Computed values

Calculations on a (001)-oriented surface of Ba2Pt2AgZn (P-4m2) with r2SCAN yield a work function of 1.91 eV.

Calculations on TiSi2N4 (R-3m) with r2SCAN yield a shear modulus of 80 GPa and a modulus of elasticity in tension of 189 GPa.